Computed values

| compound | symmetry | case | method | valence band maximum below the vacuum level [eV] |
|---|---|---|---|---|
| AlNaSi | P4/nmm | (100) face, thickness t = 12.3 Å | r2SCAN meta-GGA | 3.5 |
| AlBiTe3 | P21/m | (010) face, thickness t = 12.4 Å | HLE17 | 6.3 |
| Sr4SbBr5 | C2/m | (010) face, thickness t = 9.2 Å | HSE06 hybrid DFT | 4.1 |
| Al3In2P2As3 | C2 | (100) face, thickness t = 18.2 Å | HSE06 hybrid DFT | 5.0 |
| FeSeS | P213 | (001) face, thickness t = 8.3 Å | r2SCAN+rVV10 | 5.1 |
| MgSnGe2O6 | C2/c | (001) surface, 10.7 Å film | r2SCAN+rVV10 | 6.2 |
| Ba2CN2Br2 | C2/m | (010) face, thickness t = 9.2 Å | r2SCAN meta-GGA | 4.8 |
| Rb4KH5 | R-3m | (11-20) surface, 6.2 Å film | r2SCAN meta-GGA | 3.3 |